We ran r²SCAN on the Cl_O–C_O pair in monoclinic gallium(III) oxide (charge -1, on the O site with 4 Ga at 1.87 to 2.07 Å and the O site with 3 Ga at 1.84 to 1.94 Å, atom: Ga with 1 C at 1.95 Å, 4 O at 1.98 to 2.09 Å and 1 Cl at 2.50 Å, 1.9 Å from the defect) and found that its ground-state Bader charge of Ga is 1.76 e and its defect-induced change in the Bader charge on gallium is -0.24 e.
When the Fᵢ–S_N pair in gallium nitride (charge 0, atom: Ga with 3 N at 1.92 to 1.93 Å and 1 S at 2.28 Å, 2.3 Å from the defect) is calculated with r²SCAN, the ground-state Bader charge of Ga is 1.55 e and the defect-induced change in the Bader charge on gallium is -0.06 e.
We ran r²SCAN on the Fᵢ–Al_Zn pair in IGZO (P2/m) (Ga and Zn ordered in rows, charge 0) and found that its Bader effective charge of an individual Ga atom at a distance of 3.8 Å from the defect center is 1.92 e, its Bader effective charge of an individual O atom at a distance of 4.2 Å from the defect center is -1.32 e and its Bader effective charge of an individual O atom at a distance of 5.4 Å from the defect center is -1.31 e.